{"formula": "cubic FeCo₃N₄", "sg": "P4̄3m, No. 215", "xc": "RPA@r2SCAN", "remark": "doubtful: the cell and its end members may not have kept one structure", "enthalpy of mixing ΔH_mix from the F4̄3m end members CoN and FeN [meV atom⁻¹]": -11.84}